Calculated properties

Hf3CN2 (P-3m1)
functional: GGA-PBE
formation energy per atom: -1.53 eV/atom

Li3In (No. 139)
functional: PET-OMAD-S (machine-learned potential)
formation energy per atom: -0.25 eV/atom

WO3 (No. 129)
functional: GGA-PBEsol
formation energy per atom: -2.25 eV/atom
expt.: WO3 (P21/c): formation enthalpy -201.45 kcal/mol (298 K, yellow form)

In3Ga2AlAsN5 (No. 156)
functional: PET-MAD-S 1.6 (machine-learned potential)
formation energy per atom: -0.30 eV/atom

PbLa2O4 (Cmcm)
functional: MACE-MPA-0 (machine-learned potential)
formation energy per atom: -2.80 eV/atom

SrHfZnCd3Sb4 (No. 6)
functional: MACE-MPA-0 (machine-learned potential)
formation energy per atom: -0.24 eV/atom

GaAlN2 (No. 26)
functional: GGA-PBE
formation energy per atom: -0.93 eV/atom

hexagonal LaCl3
functional: WC
remark: doubtful: it includes the strain energy of another functional's geometry
formation energy per atom: -2.49 eV/atom
expt.: formation enthalpy -263.6 kcal/mol (298 K)

GdB12 (No. 225)
functional: GGA-PBEsol
formation energy per atom: -0.26 eV/atom

NiCuAl2 (No. 123)
functional: GGA-PBEsol
formation energy per atom: -0.46 eV/atom

NbWS4 (Cm), sheet, 1 layer
functional: LDA
remark: doubtful: it includes the strain energy of another functional's geometry
formation energy per atom: -1.04 eV/atom

TaTi2Ge2Si4 (No. 3)
functional: WC
remark: doubtful: it includes the strain energy of another functional's geometry
formation energy per atom: -0.54 eV/atom

HfZrNbGeO8 (Pm)
functional: GGA-PBEsol
formation energy per atom: -2.80 eV/atom

HfNbTa4Si12 (No. 23)
functional: SevenNet-l3i5 (machine-learned potential)
formation energy per atom: -0.51 eV/atom

In3AsP2 (No. 99)
functional: GGA-PBE
formation energy per atom: -0.01 eV/atom

Mn9AgIr2N3 (No. 164)
functional: PBE+rVV10L
remark: doubtful: it includes the strain energy of another functional's geometry
formation energy per atom: -0.15 eV/atom

CaB2C2 (I4/mcm)
functional: optB88-vdW
formation energy per atom: -0.49 eV/atom

In3GaAl2As2Sb4 (C2)
functional: r²SCAN
formation energy per atom: 0.03 eV/atom

WMoS4 (No. 8)
functional: PBE+D3(BJ)
formation energy per atom: -0.98 eV/atom

In3GaS6 (R3)
functional: MACE-MPA-0 (machine-learned potential)
formation energy per atom: -0.50 eV/atom

tetragonal HfO2
functional: rSCAN
remark: doubtful: it includes the strain energy of another functional's geometry
formation energy per atom: -3.78 eV/atom
expt.: HfO2 (phase not stated): formation enthalpy -271.5 kcal/mol, or -3.924 eV/atom (298 K)

AuPdZn2 (No. 225)
functional: GGA-PBEsol
remark: doubtful: it includes the strain energy of another functional's geometry
formation energy per atom: -0.37 eV/atom

ZrSn3S8 (No. 10)
functional: MACE-MPA-0+D3(BJ) (machine-learned potential)
formation energy per atom: -0.80 eV/atom

ScSbSTe2 (R3m), sheet, 1 layer
functional: PBE+D3(BJ)
formation energy per atom: -0.72 eV/atom